First-principles data

Within PBEsol, ordered In0.5Ga0.5P0.5As0.5 (space group Cm) is found to have a volume per atom of 24.0 Å³/atom.